the gas-phase ligand exchange SiCl(CH3)3 + SiCl(CH3)3 → SiCl2(CH3)2 + Si(CH3)4 by PW6B95-D3(BJ) on a saddle from the learned potential OrbMol-v2 (remark: not checked against measurements; DFT didn't confirm this saddle) → electronic energy of the transition state for step 2 of 2 on the singlet pathway relative to the separated reactants 204.8 kJ/mol
gas-phase reaction PtHF5 + H2 → PtH2F4 + HF by r2SCAN-D4 on a saddle from the learned potential OrbMol-v2 (remark: not checked against measurements; DFT didn't confirm this saddle; a species has a lower, rearranged form; strong spin-orbit coupling is left out) → electronic energy of the transition state for step 1 of 2 with respect to the separated reactants, triplet pathway 52.3 kJ/mol
protolysis reaction ZrF4(g) + (CH3)2NNH2(g) → Zr(CH3N(CH3)NH)F3(g) + HF(g) by ωB97M-V on a saddle from the learned potential OrbMol-v2 (remark: not checked against measurements; DFT didn't confirm this saddle) → Eel(TS) − ΣE_el(isolated reactants) for the singlet path 22.4 kJ/mol
gas-phase abstraction reaction of MoI4 with CH3 to give MoI3 and CH3I by ωB97M-V on a saddle from the learned potential OrbMol-v2 (remark: not checked against measurements; DFT didn't confirm this saddle) → transition-state electronic energy relative to the separated reactants (quartet path) 5.3 kJ/mol
reaction Sb(N(CH3)2)3(g) + Si2H6(g) → Sb(N(CH3)2)2(SiH3)(g) + SiH3N(CH3)2(g) by PW6B95-D3(BJ) on a saddle from the learned potential OrbMol-v2 (remark: not checked against measurements; DFT didn't confirm this saddle) → Eel(TS) − ΣE_el(isolated reactants) for the singlet path 85.7 kJ/mol
gas-phase reaction of Ir(CH2CHCH2)(CO)3 with SiH2Cl2 giving the oxidative-addition product IrH(CH2CHCH2)(SiHCl2)(CO)3 by ωB97M-V on a saddle from the learned potential OrbMol-v2 (remark: not checked against measurements; DFT didn't confirm this saddle) → Eel(TS) − ΣE_el(isolated reactants) for the singlet path 31.4 kJ/mol
the gas-phase protolysis TaH3Cp2 + HI → TaH3CpI + CpH by r2SCAN-D4 on a saddle from the learned potential OrbMol-v2 (remark: not checked against measurements; DFT didn't confirm this saddle) → electronic energy of the transition state for step 1 of 2 on the singlet pathway relative to the separated reactants 81.4 kJ/mol, electronic energy of the transition state for step 2 of 2 on the singlet pathway relative to the separated reactants 125.6 kJ/mol
ligand redistribution Ta(CH3)3Br2(g) + Al(CH3)3(g) → Ta(CH3)4Br(g) + Al(CH3)2Br(g) by r2SCAN-D4 on a saddle from the learned potential OrbMol-v2 (remark: not checked against measurements; DFT didn't confirm this saddle) → Eel(TS) − ΣE_el(isolated reactants) for the singlet path -30.1 kJ/mol
the gas-phase reaction WF6 + Si(OH)3(Si(OH)3) → W(Si(OH)3)F5 + SiF(OH)3, second reactant: a molecular model of an oxygen vacancy, which is an Si-Si bond; surface modeled: silica by ωB97M-V on a saddle from the learned potential OrbMol-v2 (remark: not checked against measurements; DFT didn't confirm this saddle) → Eel(TS) − ΣE_el(isolated reactants) for the singlet path 117.8 kJ/mol